Simulation summary

Compound & Symmetry & Case & expt. & Functional & Remark & Result \\
\hline
ReMo$_{3}$S$_{8}$ & No. 44 & - & - & r2SCAN+D3(BJ) & - & ΔE$_{f}$ -0.91 eV atom⁻¹ \\
barium dititanate & No. 12 & - & - & DFT (PBEsol) & - & ΔE$_{f}$ -3.23 eV atom⁻¹ \\
Ti$_{3}$AuIn$_{2}$ & No. 123 & - & - & MACE-MPA-0 (machine-learned potential) & - & average volume per atom 18.5 Å³ per atom \\
A15 Mo3Si & Pm-3n & +3% biaxial strain in the (001) plane, other dimensions held & - & DFT (PBEsol) & - & reflectance R at λ = 589 nm 58.12 %; n(589 nm) 4.195; k (589 nm) 3.616; n(193 nm) 1.556; k (193 nm) 2.619 \\
Mo4Cu3 & Fmmm & - & - & DFT (r2SCAN) & - & average DOS within approximately ±0.2 eV of the Fermi level 0.620 states/eV per atom \\
C7H5NS5 & P-1 & - & - & r2SCAN+D3(BJ) & - & CBM effective mass 1.65 m_0 \\
Sr$_{3}$Zr$_{2}$Se$_{7}$ & No. 139 & - & - & GAM & - & average volume per atom 30.4 Å³ per atom \\
NbCo$_{3}$NiAg & No. 160 & - & - & PET-OMat-S (machine-learned potential) & - & average volume per atom 12.8 Å³ per atom \\
IrCo$_{2}$Cu$_{2}$Al & No. 44 & external pressure of 3 GPa & - & DFT (r2SCAN) & - & average DOS within approximately ±0.2 eV of the Fermi level 0.729 states/eV per atom; near-E$_{F}$ spin polarization -48.58 %; maximum atom-resolved spin moment 1.791 Bohr magnetons \\
vacancy-ordered double perovskite Rb2PtCl6 & Fm-3m & +1% biaxial strain in the (001) plane & - & DFT (LDA) & doubtful & reciprocal of the direction-averaged inverse hole effective mass 2.646 m_0 \\
6R-TaSe2 & R3m & - & TaSe2 (2H, P63/mmc): band gap 0 eV (a metal, no gap) & optB88-vdW & - & calculated bandgap 0.00 eV \\
Cu$_{2}$MnHfS$_{4}$ & No. 121 & (010) in-plane biaxial strain of +1% & - & DFT (r2SCAN) & - & CBM effective mass 1.13 m_0 \\